First-principles data

crystal; space group; theory; hole mass (harmonic mean over directions) [m_e]
CsYTe2; P-3m1; SCAN+rVV10; 0.366